Calculated properties

Calculations on P2V in C2/m, no. 12 with derived from the RPA on formation and cohesion (on PBEsol's orbitals) yield a formation energy of a compound per P atom by the RPA of -0.96 eV.